Computed values

Formula	Symmetry	System	Theory	Remark	Highest phonon wavenumber at q = 0 (without LO–TO splitting) [cm^-1]
ordered CdW0.5Mo0.5N2	P-6m2, no. 187	-	SevenNet-0 (machine-learned potential)	doubtful: it relaxed to a cell whose proportions differ from the given one's by over 8%; without LO-TO splitting	719
UCr2	Imma	-	DFT-r2SCAN	without LO-TO splitting	354
Ag2CuIn	P4/mmm, no. 123	-	MACE-MPA-0 (machine-learned potential)	without LO-TO splitting	152
In3La6PSe2	C2/m, no. 12	-	MACE-MPA-0 (machine-learned potential)	without LO-TO splitting	271
Mn4GaIn	Cmmm	-	SevenNet-l3i5 (machine-learned potential)	doubtful: it relaxed to a cell whose proportions differ from the given one's by over 8%; without LO-TO splitting	237
CoGaNi2	P4/mmm, no. 123	(001)-plane biaxial strain: -3%, cell clamped out of plane	DFT-r2SCAN	without LO-TO splitting	321
As2CaGeO8	C2/m, no. 12	-	SevenNet-l3i5 (machine-learned potential)	without LO-TO splitting	896
GeMgS2	P4/mmm, no. 123	-	PET-MAD-S 1.6 (machine-learned potential)	without LO-TO splitting	214
NaLi2Rh3O6	R-3	-	MACE-MPA-0+D3(BJ) (machine-learned potential)	without LO-TO splitting	488
Pd13Ti3	P-6m2, no. 187	-	EAM (force field)	without LO-TO splitting	259
C10H10Cl4N2Pt	C2/m	at 3 GPa	r2SCAN+D3(BJ)	without LO-TO splitting	3266
BrCsO3U	P2_1/m, no. 11	+3% [010] uniaxial strain	DFT-r2SCAN	without LO-TO splitting	845
CaSe2Zn	I-42d, no. 122	-	WC	without LO-TO splitting	230
Fe5MnPd4	Cmmm, no. 65	-	MACE-MPA-0 (machine-learned potential)	without LO-TO splitting	223
AuGa2MnRh2Ti2	P-4m2, no. 115	-	DFT-PBEsol	without LO-TO splitting	283
GaAl5P6	P31m	-0.5% uniaxial strain along [11-20]	DFT-PBEsol	without LO-TO splitting	437
CrPt6V	P-6m2, no. 187	-	MACE-MPA-0 (machine-learned potential)	without LO-TO splitting	180
Pb2CdTe3	I4/mmm	-	DFT-HSE06	without LO-TO splitting	122
TlY2Zn2	P4/mbm, no. 127	-	DFT-PBEsol	without LO-TO splitting	217
Mo5S6	P-31c, no. 163	-	PET-OMat-S (machine-learned potential)	without LO-TO splitting	426
AgBiS2	P4mm	-	DFT-r2SCAN	without LO-TO splitting	308
Cu3MoS4	P-43m, no. 215	-	DFT-PBEsol	without LO-TO splitting	395
Au2InNi	I4/mmm, no. 139	-	DFT-HSE06	without LO-TO splitting	170
Mg6TiO8	Fm-3m	-1% uniaxial strain along [001]	DFT-HSE06	without LO-TO splitting	687
InGa2Al3P6	P3m1	-	GFN1-xTB (tight binding)	without LO-TO splitting	399
MoRuCoAl	Pmmm	-	DFT (LDA)	without LO-TO splitting	379
Fe3MnPdPt5	Pmm2, no. 25	-	MACE-MPA-0 (machine-learned potential)	not the ground state; without LO-TO splitting	207
WCu7	Fm-3m	-	DFT-HSE06	without LO-TO splitting	238
Au6Si	R-3m	-	SevenNet-l3i5 (machine-learned potential)	without LO-TO splitting	128
AuNi2Ta2	P4/mbm, no. 127	-	EAM (force field)	without LO-TO splitting	290
Al7Pt5Rh2	Cmmm, no. 65	-	PET-OMat-S (machine-learned potential)	without LO-TO splitting	315
ordered MnP0.25As0.75	Pm, no. 6	-	MACE-MPA-0 (machine-learned potential)	without LO-TO splitting	323